Q: What does HSE06 give for a fluorine–gallium defect pair (Fᵢ–Ga_In) in bixbyite indium oxide (Ia3̄) (charge 0, spin 1/2, on the In site with 6 O at a mean 2.18 Å, about C1 symmetry, nucleus: O with 1 Ga at 2.12 Å and 3 In at 2.16 to 2.21 Å, 2.49 Å from the atom with the most spin)?
A: The N_p↑ − N_p↓ in the atom's PAW sphere is 0.090 electrons.

Task: estimate the rev-vdW-DF2 result for Ir(hfac)(CO)₂(ads) → Ir(CF₃C(O)CC(CF₃)O)(CO)₂(ads) + H(ads) on Ir(211) bearing 5.5 CH₃ per square nanometre (1.82 nm² cell, hfac: hexafluoroacetylacetonate).
Answer: C-H bond length in the transition state (breaking bond) 1.42 Å, TS imaginary mode frequency with a frozen slab (absolute value) 589 1/cm, net Bader charge of the adsorbate at the transition state -0.61 e and ΔE_ZPE‡ for the forward reaction -0.15 eV